DFT results

formula & symmetry & system & method & theoretical band gap [eV] \\
\hline
V$_{5}$Mo & Cmmm, No. 65 & (100) face, 6.3 Å film & GGA-PBEsol & 0.0 \\